With HSE06 on r2SCAN geometries, we obtain for a Ga atom (bonded to 5 O; 3.18 Å from the defect) at an O vacancy holding two H (charge +2; as one H on metal and a hydroxyl; the missing O was bonded to 3 Ga; nearest metals Ga at 1.8 Å, Ga at 2.4 Å, Ga at 2.8 Å, Ga at 2.9 Å and Ga at 3.1 Å) in amorphous In-Ga-Zn-O (In:Ga:Zn = 1:4:1) (remark: such values missed their lab check; a learned potential made the glass; the sign means little, as η is near 1) a ⁷¹Ga quadrupolar coupling constant C_Q of -6.3 MHz.

Calculations on a Ga atom (bonded to 5 O at 1.85 to 2.13 Å) in amorphous InGaZnO4 of low density (5.24 g/cm³) (defect-free, quenched sample 4) with r2SCAN with semicore states (remark: such values missed their lab check; a learned potential made the glass) yield a ⁷¹Ga quadrupolar coupling constant C_Q of 22.4 MHz.

Calculations on a Ga atom (bonded to 4 O at 1.81 to 1.88 Å) in amorphous InGaO_x (In/Ga = 3/1) (pristine, quenched model 2) with LAK on r2SCAN geometries (remark: such values missed their lab check; a learned potential made the glass) yield a ⁷¹Ga quadrupolar coupling constant C_Q of 18.4 MHz.

With DFT-r2SCAN, we obtain for a Ga atom (bonded to 4 O; 3.46 Å from the defect) at an O vacancy (charge +2; the missing O was bonded to 1 In, 1 Ga and 1 Zn; nearest metals In at 2.8 Å, Zn at 2.9 Å, Ga at 3.1 Å, In at 3.3 Å and Ga at 3.5 Å) in amorphous In-Ga-Zn-O (In:Ga:Zn = 2:3:1) (remark: such values missed their lab check; a learned potential made the glass; includes a lasting rearrangement of the glass) a ⁷¹Ga quadrupolar coupling constant C_Q of -10.3 MHz and a quadrupolar asymmetry parameter ηQ of 0.89.

Calculations on a Ga atom (with a share of the trapped electrons; neighbours O at 1.91, 1.96 and 1.99 Å; nearest metal Ga at 2.54 Å; 1.62 Å from the defect) at an O vacancy (charge 0; the missing O was bonded to 1 In and 2 Ga; nearest metals Ga at 1.6 Å, Ga at 1.6 Å, In at 2.7 Å, Ga at 3.2 Å and Zn at 3.3 Å) in amorphous In-Ga-Zn-O (In:Ga:Zn = 2:1:2) with DFT-r2SCAN (remark: such values missed their lab check; a learned potential made the glass) yield a ⁷¹Ga quadrupolar coupling constant C_Q of 21.0 MHz and a quadrupolar asymmetry parameter ηQ of 0.72.

With HSE06 on r2SCAN geometries, we obtain for a Ga atom (bonded to 6 O; to 5 O without the defect; 3.50 Å from the defect) at interstitial H (charge -1; as a hydroxyl; nearest metals Ga at 2.4 Å, Ga at 2.4 Å, Ga at 2.8 Å, Ga at 3.2 Å and Ga at 3.4 Å) in amorphous Ga2O3 (remark: such values missed their lab check; a learned potential made the glass; metals trap two of the electrons, and in HSE06 such forms are almost never as stable as charge +1; includes a lasting rearrangement of the glass) a ⁷¹Ga quadrupolar coupling constant C_Q of 17.4 MHz.

With DFT-r2SCAN, we obtain for a Ga atom (bonded to 4 O; 3.64 Å from the defect) at an O vacancy holding two H (charge +2; as one H on metal and a hydroxyl; the missing O was bonded to 2 In and 1 Ga; nearest metals Ga at 1.9 Å, In at 2.3 Å, In at 2.3 Å, Ga at 3.6 Å and In at 3.7 Å) in amorphous InGaO_x (In/Ga = 1/1) (remark: such values missed their lab check; a learned potential made the glass) a ⁷¹Ga quadrupolar coupling constant C_Q of -9.8 MHz and a quadrupolar asymmetry parameter ηQ of 0.47.

With DFT-r2SCAN, we obtain for a Ga atom (bonded to 4 O at 1.80 to 1.90 Å) in amorphous GaZnO_x (Ga/Zn = 1/1) (pristine, quenched model 1) (remark: such values missed their lab check; a learned potential made the glass) a ⁷¹Ga quadrupolar coupling constant C_Q of 14.3 MHz and a quadrupolar asymmetry parameter ηQ of 0.59.

Calculations on a Ga atom (bonded to 5 O; 2.46 Å from the defect) at interstitial H (charge -1; as a hydroxyl; nearest metals Ga at 2.5 Å, In at 2.6 Å, In at 2.7 Å, Ga at 2.8 Å and In at 3.1 Å) in amorphous In-Ga-Zn-O (In:Ga:Zn = 4:1:1) with DFT-r2SCAN (remark: such values missed their lab check; a learned potential made the glass; metals trap two of the electrons, and in HSE06 such forms are almost never as stable as charge +1; includes a lasting rearrangement of the glass; the sign means little, as η is near 1) yield a ⁷¹Ga quadrupolar coupling constant C_Q of -9.6 MHz and a quadrupolar asymmetry parameter ηQ of 0.99.

Calculations on a Ga atom (bonded to 4 O; 2.95 Å from the defect) at interstitial H (charge +1; as a hydroxyl; nearest metals Ga at 2.4 Å, Zn at 2.5 Å, Zn at 2.8 Å, Zn at 2.9 Å and Zn at 2.9 Å) in amorphous In-Ga-Zn oxide (In:Ga:Zn = 1:3:2) with HSE06 on r2SCAN geometries (remark: such values missed their lab check; a learned potential made the glass) yield a ⁷¹Ga quadrupolar coupling constant C_Q of 26.8 MHz.

With DFT-r2SCAN, we obtain for a Ga atom (bonded to 4 O at 1.82 to 1.93 Å) in amorphous Ga-Zn oxide (Ga:Zn = 5:1) (defect-free, quenched sample 1) (remark: such values missed their lab check; a learned potential made the glass) a ⁷¹Ga quadrupolar coupling constant C_Q of 26.4 MHz and a quadrupolar asymmetry parameter ηQ of 0.59.

With DFT-r2SCAN, we obtain for a Ga atom (bonded to 4 O; 3.16 Å from the defect) at an O vacancy holding two H (charge 0; as two H on metals; the missing O was bonded to 2 Ga and 1 Zn; nearest metals Ga at 1.8 Å, Zn at 2.0 Å, Zn at 2.5 Å, Zn at 2.6 Å and Zn at 3.5 Å) in amorphous Ga-Zn oxide (Ga:Zn = 1:2) (remark: such values missed their lab check; a learned potential made the glass; includes a lasting rearrangement of the glass) a ⁷¹Ga quadrupolar coupling constant C_Q of 15.1 MHz and a quadrupolar asymmetry parameter ηQ of 0.29.

With LAK on r2SCAN geometries, we obtain for a Ga atom (bonded to 5 O at 1.90 to 1.99 Å) in amorphous In-Ga-Zn oxide (In:Ga:Zn = 2:1:1) (defect-free, quenched sample 2) (remark: such values missed their lab check; a learned potential made the glass) a ⁷¹Ga quadrupolar coupling constant C_Q of 11.3 MHz.

Calculations on a Ga atom (bonded to 5 O; to 6 O without the defect; 2.25 Å from the defect) at an O vacancy (charge +2; the missing O was bonded to 4 Ga; nearest metals Ga at 2.1 Å, Ga at 2.1 Å, Ga at 2.1 Å, Ga at 2.2 Å and Ga at 3.3 Å) in amorphous In-Ga oxide (In:Ga = 1:2) with HSE06 on r2SCAN geometries (remark: such values missed their lab check; a learned potential made the glass) yield a ⁷¹Ga quadrupolar coupling constant C_Q of -12.5 MHz.

Calculations on a Ga atom (bonded to 5 O at 1.86 to 2.06 Å) in amorphous In-Ga-Zn oxide (In:Ga:Zn = 1:2:1) (defect-free, quenched sample 1) with HSE06 on r2SCAN geometries (remark: such values missed their lab check; a learned potential made the glass) yield a ⁷¹Ga quadrupolar coupling constant C_Q of -11.7 MHz.

With HSE06 on r2SCAN geometries, we obtain for a Ga atom (bonded to 5 O; 3.88 Å from the defect) at an O vacancy (charge 0; the missing O was bonded to 2 In and 1 Zn; nearest metals In at 2.0 Å, Zn at 2.1 Å, In at 2.6 Å, In at 2.7 Å and Ga at 3.4 Å) in amorphous In-Ga-Zn oxide (In:Ga:Zn = 3:1:1) (remark: such values missed their lab check; a learned potential made the glass; it may ionize in a larger cell) a ⁷¹Ga quadrupolar coupling constant C_Q of 15.3 MHz.